Q: What does r²SCAN molecular dynamics give for a primary knock-on boron atom in BN (hexagonal BN structure, bonded to 3 N, 192-atom cell at 0 K, at r2SCAN+rVV10's lattice, kicked along [-0.54 -0.46 1 0.4], 43° from pointing at a bonded neighbour, on a line that passes 0.8 Å from the B atom 5.0 Å ahead, one trajectory after a recoil of 32.6 eV)?
A: The potential energy over the perfect crystal's (at 258.31 fs) is 19.27 eV and the potential energy over the perfect crystal's (at 384.69 fs) is 16.96 eV.